Compound; Symmetry; Case; Method; Remark; Result
Ba₂PN₃; P-1; electrons; r²SCAN+SOC; -; "Seebeck coefficient at 900 K and a carrier concentration of 1e+18 cm⁻³ -700 μV K⁻¹; Seebeck coefficient at 900 K and a carrier concentration of 1e+19 cm⁻³ -502 μV K⁻¹; Seebeck coefficient at 900 K and a carrier concentration of 1e+20 cm⁻³ -308 μV K⁻¹; Seebeck coefficient at 900 K and a carrier concentration of 1e+21 cm⁻³ -137 μV K⁻¹"
LaMg₃Sb₃; R-3; holes; r²SCAN+SOC; The undoped crystal's own electrons and holes change the coefficient by 10 μV/K or more up to 10¹⁸ per cm³ at 900 K, and the second set's often at heavier doping and lower temperature too. Those values hang on the gap, and on giving electrons and holes the same relaxation time. r2SCAN usually makes a gap too narrow. HSE06 gives these bands a gap of 0.97 eV; "Seebeck coefficient at 900 K and a carrier concentration of 1e+18 cm⁻³ 412 μV K⁻¹; Seebeck coefficient at 900 K and a carrier concentration of 1e+19 cm⁻³ 378 μV K⁻¹; Seebeck coefficient at 900 K and a carrier concentration of 1e+20 cm⁻³ 203 μV K⁻¹; Seebeck coefficient at 900 K and a carrier concentration of 1e+21 cm⁻³ 72 μV K⁻¹"
HfTiO4; I41/a; electrons; HSE06+SOC; -; "Seebeck coefficient at 900 K and a carrier concentration of 1e+18 cm⁻³ -843 μV K⁻¹; Seebeck coefficient at 900 K and a carrier concentration of 1e+19 cm⁻³ -645 μV K⁻¹; Seebeck coefficient at 900 K and a carrier concentration of 1e+20 cm⁻³ -446 μV K⁻¹; Seebeck coefficient at 900 K and a carrier concentration of 1e+21 cm⁻³ -249 μV K⁻¹"
olivine-type CaYGaO4; Pnma; holes; r²SCAN+SOC; -; "Seebeck coefficient at 900 K and a carrier concentration of 1e+18 cm⁻³ 827 μV K⁻¹; Seebeck coefficient at 900 K and a carrier concentration of 1e+19 cm⁻³ 628 μV K⁻¹; Seebeck coefficient at 900 K and a carrier concentration of 1e+20 cm⁻³ 430 μV K⁻¹; Seebeck coefficient at 900 K and a carrier concentration of 1e+21 cm⁻³ 232 μV K⁻¹"
As₂S₃; C2/m; holes; r²SCAN+SOC; The undoped crystal's own electrons and holes change the coefficient by 10 μV/K or more up to 10¹⁹ per cm³ at 900 K, and the second set's often at heavier doping and lower temperature too. Those values hang on the gap, and on giving electrons and holes the same relaxation time. r2SCAN usually makes a gap too narrow. HSE06 gives these bands a gap of 1.42 eV; "Seebeck coefficient at 900 K and a carrier concentration of 1e+18 cm⁻³ 96 μV K⁻¹; Seebeck coefficient at 900 K and a carrier concentration of 1e+19 cm⁻³ 525 μV K⁻¹; Seebeck coefficient at 900 K and a carrier concentration of 1e+20 cm⁻³ 348 μV K⁻¹; Seebeck coefficient at 900 K and a carrier concentration of 1e+21 cm⁻³ 160 μV K⁻¹"
Lu2Si2O7; P43212; electrons; r²SCAN+SOC; -; "Seebeck coefficient at 900 K and a carrier concentration of 1e+18 cm⁻³ -550 μV K⁻¹; Seebeck coefficient at 900 K and a carrier concentration of 1e+19 cm⁻³ -353 μV K⁻¹; Seebeck coefficient at 900 K and a carrier concentration of 1e+20 cm⁻³ -172 μV K⁻¹; Seebeck coefficient at 900 K and a carrier concentration of 1e+21 cm⁻³ -62 μV K⁻¹"
BiTeSe; C2/m; holes; r²SCAN+SOC; The undoped crystal's own electrons and holes change the coefficient by 10 μV/K or more up to 10¹⁹ per cm³ at 300 K, up to 10²⁰ at 600 K and up to 10²⁰ at 900 K, and the second set's often at heavier doping and lower temperature too. Those values, of which some even have their sign reversed, hang on the gap, and on giving electrons and holes the same relaxation time. r2SCAN usually makes a gap too narrow. HSE06 gives these bands a gap of 0.04 eV; "Seebeck coefficient at 900 K and a carrier concentration of 1e+18 cm⁻³ -4 μV K⁻¹; Seebeck coefficient at 900 K and a carrier concentration of 1e+19 cm⁻³ 10 μV K⁻¹; Seebeck coefficient at 900 K and a carrier concentration of 1e+20 cm⁻³ 128 μV K⁻¹; Seebeck coefficient at 900 K and a carrier concentration of 1e+21 cm⁻³ 131 μV K⁻¹"
Rb₂PtTe₂; Immm; electrons; r²SCAN+SOC; The undoped crystal's own electrons and holes change the coefficient by 10 μV/K or more up to 10¹⁸ per cm³ at 900 K, and the second set's often at heavier doping and lower temperature too. Those values hang on the gap, and on giving electrons and holes the same relaxation time. r2SCAN usually makes a gap too narrow. HSE06 gives these bands a gap of 1.57 eV; "Seebeck coefficient at 900 K and a carrier concentration of 1e+18 cm⁻³ -597 μV K⁻¹; Seebeck coefficient at 900 K and a carrier concentration of 1e+19 cm⁻³ -493 μV K⁻¹; Seebeck coefficient at 900 K and a carrier concentration of 1e+20 cm⁻³ -297 μV K⁻¹; Seebeck coefficient at 900 K and a carrier concentration of 1e+21 cm⁻³ -108 μV K⁻¹"
Sr₄Zn₃F₁₄; P-62m; holes; r²SCAN+SOC; The holes are so heavy that they may hop rather than move in bands, which the calculation assumes; "Seebeck coefficient at 900 K and a carrier concentration of 1e+18 cm⁻³ 865 μV K⁻¹; Seebeck coefficient at 900 K and a carrier concentration of 1e+19 cm⁻³ 667 μV K⁻¹; Seebeck coefficient at 900 K and a carrier concentration of 1e+20 cm⁻³ 468 μV K⁻¹; Seebeck coefficient at 900 K and a carrier concentration of 1e+21 cm⁻³ 267 μV K⁻¹"
Ba3Sc2MoO9; P-3m1; electrons; HSE06+SOC; -; "Seebeck coefficient at 900 K and a carrier concentration of 1e+18 cm⁻³ -791 μV K⁻¹; Seebeck coefficient at 900 K and a carrier concentration of 1e+19 cm⁻³ -592 μV K⁻¹; Seebeck coefficient at 900 K and a carrier concentration of 1e+20 cm⁻³ -394 μV K⁻¹; Seebeck coefficient at 900 K and a carrier concentration of 1e+21 cm⁻³ -195 μV K⁻¹"
Ag₂HgSiTeSe₃; Cm; holes; HSE06+SOC; -; "Seebeck coefficient at 900 K and a carrier concentration of 1e+18 cm⁻³ 333 μV K⁻¹; Seebeck coefficient at 900 K and a carrier concentration of 1e+19 cm⁻³ 502 μV K⁻¹; Seebeck coefficient at 900 K and a carrier concentration of 1e+20 cm⁻³ 311 μV K⁻¹; Seebeck coefficient at 900 K and a carrier concentration of 1e+21 cm⁻³ 122 μV K⁻¹"
Hg₂Cd₂ZnTe₅; I-4m2; electrons; HSE06+SOC; -; "Seebeck coefficient at 900 K and a carrier concentration of 1e+18 cm⁻³ -286 μV K⁻¹; Seebeck coefficient at 900 K and a carrier concentration of 1e+19 cm⁻³ -136 μV K⁻¹"
Sc₂WO₆; P321; electrons; r²SCAN+SOC; -; "Seebeck coefficient at 900 K and a carrier concentration of 1e+18 cm⁻³ -730 μV K⁻¹; Seebeck coefficient at 900 K and a carrier concentration of 1e+19 cm⁻³ -532 μV K⁻¹; Seebeck coefficient at 900 K and a carrier concentration of 1e+20 cm⁻³ -335 μV K⁻¹; Seebeck coefficient at 900 K and a carrier concentration of 1e+21 cm⁻³ -150 μV K⁻¹"
Ba(BF4)F; Pmn21; electrons; HSE06+SOC; -; "Seebeck coefficient at 900 K and a carrier concentration of 1e+18 cm⁻³ -571 μV K⁻¹; Seebeck coefficient at 900 K and a carrier concentration of 1e+19 cm⁻³ -374 μV K⁻¹; Seebeck coefficient at 900 K and a carrier concentration of 1e+20 cm⁻³ -188 μV K⁻¹; Seebeck coefficient at 900 K and a carrier concentration of 1e+21 cm⁻³ -73 μV K⁻¹"
ScCu₄In; F-43m; holes; r²SCAN+SOC; The undoped crystal's own electrons and holes change the coefficient by 10 μV/K or more up to 10²¹ per cm³ at 300 K, up to 10²¹ at 600 K and up to 10²¹ at 900 K, and the second set's often at heavier doping and lower temperature too. Those values hang on the overlap, and on giving electrons and holes the same relaxation time. r2SCAN can close a real gap. HSE06 gives these bands no gap; "Seebeck coefficient at 900 K and a carrier concentration of 1e+18 cm⁻³ 20 μV K⁻¹; Seebeck coefficient at 900 K and a carrier concentration of 1e+19 cm⁻³ 21 μV K⁻¹; Seebeck coefficient at 900 K and a carrier concentration of 1e+20 cm⁻³ 34 μV K⁻¹; Seebeck coefficient at 900 K and a carrier concentration of 1e+21 cm⁻³ 97 μV K⁻¹"
barite-type SrSO₄; -; electrons; HSE06+SOC; -; "Seebeck coefficient at 900 K and a carrier concentration of 1e+18 cm⁻³ -542 μV K⁻¹; Seebeck coefficient at 900 K and a carrier concentration of 1e+19 cm⁻³ -345 μV K⁻¹; Seebeck coefficient at 900 K and a carrier concentration of 1e+20 cm⁻³ -162 μV K⁻¹"